Simulation summary

Pd$_8$InGa$_2$ [C2/m, #12] was studied in DFT-r2SCAN, where its ρλ along the worst axis equals 16.2 ×10⁻¹⁶ Ω m².